Ag2SiSTe2 (Cmc21)
functional: PET-OMat-S (machine-learned potential)
remark: without LO-TO splitting
highest phonon wavenumber at q = 0 (without LO–TO splitting): 412 1/cm

Ge1 Mo1 Si1 (C2/m, No. 12)
functional: DFT (PBEsol)
E_f: -0.40 eV per atom